First-principles data

We ran r²SCAN on LaPd5 in Cmmm and found that its net spin moment is 0.00 Bohr magnetons per atom.
When SrHgSbH in P3m1 is calculated with r²SCAN, the net spin moment is 0.00 Bohr magnetons per atom.
When PbGaO(BO3) in Pnma is calculated with r²SCAN, the net spin moment is 0.00 Bohr magnetons per atom.
We ran r²SCAN on (H3O)LiSO4 in R3 and found that its net spin moment is 0.00 Bohr magnetons per atom.
When Cs3MoN3 in C2/m is calculated with r²SCAN, the net spin moment is 0.00 Bohr magnetons per atom.
We ran r²SCAN on Na2LiTaS4 in I-42m and found that its net spin moment is 0.00 Bohr magnetons per atom.
We ran r²SCAN on Ta2CuZn3 in R-3m and found that its net spin moment is 0.00 Bohr magnetons per atom.
When CsPd5CdS2 in P4/mmm is calculated with GGA-PBEsol, the net spin moment is 0.00 Bohr magnetons per atom.
When K2Al2Sb2O7 in P-3m1 is calculated with r2SCAN+rVV10, the net spin moment is 0.00 Bohr magnetons per atom.
When Ac2GeI2 in R-3m is calculated with r2SCAN+D4, the net spin moment is 0.00 Bohr magnetons per atom.
We ran HSE on LiCaFeAs2 in P21/c and found that its net spin moment is 0.00 Bohr magnetons per atom.
When RbMnBi in P4/nmm is calculated with r2SCAN+rVV10, the net spin moment is 0.00 Bohr magnetons per atom.
When Ta3O7F in Cmmm is calculated with r2SCAN+rVV10, the net spin moment is 0.00 Bohr magnetons per atom.
We ran r2SCAN+rVV10 on BaCuZnAs2 in I-4m2 and found that its net spin moment is 0.00 Bohr magnetons per atom.
When ScNi3CuH4 in Cm is calculated with r²SCAN, the net spin moment is 0.00 Bohr magnetons per atom.
We ran HSE on SrCaSi in Pnma and found that its net spin moment is 0.00 Bohr magnetons per atom.
When Y2Th3MoO12 in P4/nbm is calculated with r²SCAN, the net spin moment is 0.00 Bohr magnetons per atom.
We ran r²SCAN on Dy2Ni2As in P63/mmc (remark: 4f moments left out; the magnetic order is undecided) and found that its net spin moment is 0.13 Bohr magnetons per atom.
We ran r2SCAN+rVV10 on BeCO3 in P1 and found that its net spin moment is 0.00 Bohr magnetons per atom.
We ran HSE on ZnBe4S5 in P21 and found that its net spin moment is 0.00 Bohr magnetons per atom.
When Zn7O6Cl2 in P-4m2 is calculated with r2SCAN+rVV10, the net spin moment is 0.00 Bohr magnetons per atom.
We ran r²SCAN on VGeSb in P4/nmm and found that its net spin moment is 0.00 Bohr magnetons per atom.
We ran r²SCAN on KNaMg2H3F3 in R32 and found that its net spin moment is 0.00 Bohr magnetons per atom.
When LaAl2Si2 in P-3m1 is calculated with r2SCAN+rVV10, the net spin moment is 0.00 Bohr magnetons per atom.
We ran r2SCAN+rVV10 on CaLu2Se4 in P2/m and found that its net spin moment is 0.00 Bohr magnetons per atom.
We ran r²SCAN on Na2TlTaSe4 in Fmm2 and found that its net spin moment is 0.00 Bohr magnetons per atom.
When V5BeB3P3 in P3m1 is calculated with r2SCAN+rVV10, the net spin moment is 0.00 Bohr magnetons per atom.
When Hf4Al11Si in Pmmm is calculated with r2SCAN+rVV10, the net spin moment is 0.00 Bohr magnetons per atom.
When Na3AlF6 in P-31c is calculated with r2SCAN+rVV10, the net spin moment is 0.00 Bohr magnetons per atom.
We ran r2SCAN+rVV10 on ordered In0.5Ga0.5S in P63mc and found that its net spin moment is 0.00 Bohr magnetons per atom.
We ran r²SCAN on ZrTiGa in P63/mmc and found that its net spin moment is 0.00 Bohr magnetons per atom.
We ran r2SCAN+rVV10 on Li2ZnGa in R-3m and found that its net spin moment is 0.00 Bohr magnetons per atom.